First-principles data

crystal; symmetry; method; remark; result
Br4IPb2Rb; I4/mcm; vdW-DF3-opt2; -; ΔEf -1.08 eV per atom
HgO3V (1-10); P-1; r2SCAN+rVV10; -; surface energy 0.55 J m⁻²
AgGa7Gd8O24; P1; r²SCAN; the magnetic order is undecided; "largest atom-resolved magnetic moment 6.87 μ_B; magnetization 0.00 T; energy of the lowest non-ferromagnetic order relative to the ferromagnetic state -1 meV per magnetic atom"
Na2S·5H2O (111); Cmcm; r2SCAN+rVV10; may be polar; surface energy 0.47 J m⁻²